{"formula": "ScIr2Ga", "sg": "Fm-3m", "case": "+1% biaxial strain in the (110) plane", "xc": "WC", "electronic DOS in a window of about ±0.2 eV centered on the Fermi energy [states/eV per atom]": 0.123}
{"formula": "Ta5V", "sg": "Cmmm", "case": "under biaxial strain of +2.25% in the (010) plane", "xc": "DFT-r2SCAN", "electronic DOS in a window of about ±0.2 eV centered on the Fermi energy [states/eV per atom]": 1.415, "strain energy [meV per atom]": 12.34, "average in-plane stress (tensile positive) [GPa]": 4.844}
{"formula": "GeTe2", "sg": "P-3m1", "xc": "WC", "electronic DOS in a window of about ±0.2 eV centered on the Fermi energy [states/eV per atom]": 0.563, "mean Fermi speed [10⁵ m/s]": 10.88}
{"formula": "AuCaSiZn2", "sg": "I4mm", "xc": "optB88-vdW", "electronic DOS in a window of about ±0.2 eV centered on the Fermi energy [states/eV per atom]": 0.318}
{"formula": "SnTiZr", "sg": "P4/nmm", "xc": "DFT-PBEsol", "electronic DOS in a window of about ±0.2 eV centered on the Fermi energy [states/eV per atom]": 0.942, "modulus of rigidity (Hill average) [GPa]": 38.26, "VRH Young's modulus [GPa]": 103.6, "c11 [GPa]": 131.9, "c12 [GPa]": 118.1, "c13 [GPa]": 89.94}
{"formula": "β1-Ni3Si", "case": "uniaxial strain ∥ [110]: -1%", "xc": "DFT-r2SCAN", "electronic DOS in a window of about ±0.2 eV centered on the Fermi energy [states/eV per atom]": 0.542, "mean Fermi speed [10⁵ m/s]": 1.590, "strain energy [meV per atom]": 1.065, "axial stress under uniaxial loading (tensile positive) [GPa]": -3.408}
{"formula": "VTaNb", "sg": "P3m1", "xc": "DFT-r2SCAN", "electronic DOS in a window of about ±0.2 eV centered on the Fermi energy [states/eV per atom]": 1.464, "mean Fermi speed [10⁵ m/s]": 3.060, "isotropically averaged Drude plasma energy [eV]": 5.934, "in-plane Drude plasma frequency [eV]": 5.831, "ħω_p,c [eV]": 6.135, "directionally averaged resistivity–mean free path product [10⁻¹⁶ Ω m²]": 5.895}
{"formula": "Cu3Sn", "sg": "P63/mmc", "case": "under biaxial strain of +1.5% in the (11-20) plane", "xc": "DFT-PBEsol", "remark": "doubtful", "electronic DOS in a window of about ±0.2 eV centered on the Fermi energy [states/eV per atom]": 0.286}
{"formula": "MoNb4", "sg": "I4/m", "case": "under biaxial strain of +1% in the (001) plane", "xc": "DFT-r2SCAN", "electronic DOS in a window of about ±0.2 eV centered on the Fermi energy [states/eV per atom]": 1.079, "strain energy [meV per atom]": 2.443, "average in-plane stress (tensile positive) [GPa]": 2.593}
{"formula": "BaCa2LaIr", "sg": "P4/mmm", "case": "on the lattice of BaCa2LaNi", "xc": "DFT-r2SCAN", "electronic DOS in a window of about ±0.2 eV centered on the Fermi energy [states/eV per atom]": 0.791, "isotropically averaged Drude plasma energy [eV]": 2.734, "in-plane Drude plasma frequency [eV]": 2.744, "ħω_p,c [eV]": 2.716, "directionally averaged resistivity–mean free path product [10⁻¹⁶ Ω m²]": 24.43, "in-plane ρλ product [10⁻¹⁶ Ω m²]": 24.18}
{"formula": "PdPtSr4", "sg": "C2/m", "xc": "DFT-r2SCAN", "electronic DOS in a window of about ±0.2 eV centered on the Fermi energy [states/eV per atom]": 0.335, "modulus of rigidity (Hill average) [GPa]": 7.74, "VRH Young's modulus [GPa]": 20.41, "Voigt-Reuss-Hill Poisson ratio ν_VRH": 0.318, "longitudinal wave velocity of the polycrystalline aggregate [km/s]": 2.521, "aggregate shear-wave velocity V_S [km/s]": 1.302}
{"formula": "CoLaO3", "sg": "Imma", "case": "lattice parameters set to LaAlO3 values", "xc": "AM05", "electronic DOS in a window of about ±0.2 eV centered on the Fermi energy [states/eV per atom]": 0.767, "spin polarisation near the Fermi level [%]": -65.96, "maximum local spin moment [μ_B]": 1.051}
{"formula": "C3Si2Ta", "sg": "P3m1", "case": "+2% strain along [0001], no Poisson relaxation", "xc": "N12", "electronic DOS in a window of about ±0.2 eV centered on the Fermi energy [states/eV per atom]": 0.429, "strain energy [meV per atom]": 6.045, "axial stress under uniaxial loading (tensile positive) [GPa]": 8.581}
{"formula": "LuPdCuSn", "sg": "F-43m", "case": "on the lattice of ScPdCuSn", "xc": "HSE12s", "electronic DOS in a window of about ±0.2 eV centered on the Fermi energy [states/eV per atom]": 0.228, "mean Fermi speed [10⁵ m/s]": 7.687}
{"formula": "B20 NiSi", "sg": "P213", "xc": "MVS", "remark": "doubtful: the average over energy may be far from the value at the Fermi level itself, and can even change the other way", "electronic DOS in a window of about ±0.2 eV centered on the Fermi energy [states/eV per atom]": 0.311}
{"formula": "GeInZn5", "sg": "P4/mmm", "case": "lattice parameters set to Au5InGe values", "xc": "DFT-PBEsol", "remark": "doubtful", "electronic DOS in a window of about ±0.2 eV centered on the Fermi energy [states/eV per atom]": 0.268}
{"formula": "B2Sc4SeSn", "sg": "P-6m2", "xc": "DFT-PBEsol", "electronic DOS in a window of about ±0.2 eV centered on the Fermi energy [states/eV per atom]": 0.624}
{"formula": "HfSi2", "sg": "P6222", "case": "lattice parameters set to VSi2 values", "xc": "DFT-r2SCAN", "electronic DOS in a window of about ±0.2 eV centered on the Fermi energy [states/eV per atom]": 0.294}
{"formula": "C2TaV", "sg": "R-3m", "xc": "r2SCAN-L", "electronic DOS in a window of about ±0.2 eV centered on the Fermi energy [states/eV per atom]": 0.429, "mean Fermi speed [10⁵ m/s]": 4.654}
{"formula": "Ru3Ni3Ge2Si", "sg": "P-62m", "xc": "SCAN", "electronic DOS in a window of about ±0.2 eV centered on the Fermi energy [states/eV per atom]": 0.883}
{"formula": "IrSi3Ti2", "sg": "P4/mmm", "xc": "TM", "electronic DOS in a window of about ±0.2 eV centered on the Fermi energy [states/eV per atom]": 0.504}
{"formula": "AgAuMgSr", "sg": "R3m", "xc": "DFT-PBEsol", "electronic DOS in a window of about ±0.2 eV centered on the Fermi energy [states/eV per atom]": 0.462, "mean Fermi speed [10⁵ m/s]": 7.122, "modulus of rigidity (Hill average) [GPa]": 21.69, "VRH Young's modulus [GPa]": 55.79, "c11 [GPa]": 92.65, "c12 [GPa]": 41.08}
{"formula": "LaZrZnCd", "sg": "I4/mmm", "xc": "DFT-PBEsol", "electronic DOS in a window of about ±0.2 eV centered on the Fermi energy [states/eV per atom]": 0.916, "modulus of rigidity (Hill average) [GPa]": 22.20, "VRH Young's modulus [GPa]": 60.50, "c11 [GPa]": 121.3, "c12 [GPa]": 25.01, "c13 [GPa]": 69.77}
{"formula": "GaLaPdY", "sg": "Amm2", "xc": "BEEF-vdW", "electronic DOS in a window of about ±0.2 eV centered on the Fermi energy [states/eV per atom]": 0.938, "mean Fermi speed [10⁵ m/s]": 2.628}
{"formula": "Cu2MgS4Sb", "sg": "I-42m", "xc": "vdW-DF3-opt1", "electronic DOS in a window of about ±0.2 eV centered on the Fermi energy [states/eV per atom]": 0.415}
{"formula": "AgHfZn", "sg": "P-6m2", "xc": "LAK", "electronic DOS in a window of about ±0.2 eV centered on the Fermi energy [states/eV per atom]": 0.629, "mean Fermi speed [10⁵ m/s]": 4.794}
{"formula": "Al4La", "sg": "I4/mmm", "case": "lattice parameters set to SrAl4 values", "xc": "TPSS", "electronic DOS in a window of about ±0.2 eV centered on the Fermi energy [states/eV per atom]": 0.532}
{"formula": "AuTi5", "sg": "Cmmm", "xc": "DFT-HSE06", "electronic DOS in a window of about ±0.2 eV centered on the Fermi energy [states/eV per atom]": 0.796}
{"formula": "InLa", "sg": "Imma", "xc": "AM05", "electronic DOS in a window of about ±0.2 eV centered on the Fermi energy [states/eV per atom]": 0.546, "mean Fermi speed [10⁵ m/s]": 4.581}
{"formula": "HfMgPd2", "sg": "Fm-3m", "xc": "DFT-PBEsol", "electronic DOS in a window of about ±0.2 eV centered on the Fermi energy [states/eV per atom]": 0.576, "mean Fermi speed [10⁵ m/s]": 6.086}
{"formula": "Ba2Rh", "sg": "P63mc", "xc": "r2SCAN+SOC", "electronic DOS in a window of about ±0.2 eV centered on the Fermi energy [states/eV per atom]": 0.668}
{"formula": "Ag2MgSi2Sr", "sg": "P-3m1", "xc": "r2SCAN+rVV10", "electronic DOS in a window of about ±0.2 eV centered on the Fermi energy [states/eV per atom]": 0.386}